At the PBEsol level, tetragonal Y4BiTe3 (space group I4/mmm) shows a shear modulus of 29 GPa and a Young's modulus of 76 GPa.

At the r2SCAN level, tetragonal V2WO6 (space group P42/mnm) shows a shear modulus of 103 GPa and a Young's modulus of 267 GPa.

According to r2SCAN, SrPr4Sn15 (space group P4/mmm) has a shear modulus of 23 GPa and a Young's modulus of 60 GPa.

At the r2SCAN level, orthorhombic uranium digermanide (space group Cmmm) shows a shear modulus of 56 GPa and a Young's modulus of 138 GPa.

According to r2SCAN, SrCu2Sb2 (space group P4/nmm) has a shear modulus of 21 GPa and a Young's modulus of 58 GPa.

According to r2SCAN, tetragonal La4SbTe7 (space group P-4m2) has a shear modulus of 29 GPa and a Young's modulus of 75 GPa.

At the r²SCAN+rVV10 level, triclinic Ag2CdSiTe2Se2 (space group P1) shows a shear modulus of 11 GPa and a Young's modulus of 30 GPa.

According to r2SCAN, Li2ZnGe3 (space group P3m1) has a shear modulus of 33 GPa and a Young's modulus of 83 GPa.